At the r2SCAN level, the Σ5 (210)[001] symmetric tilt grain boundary in diamond-cubic Ge shows a shortest Ge-Ge distance of 2.42 Å.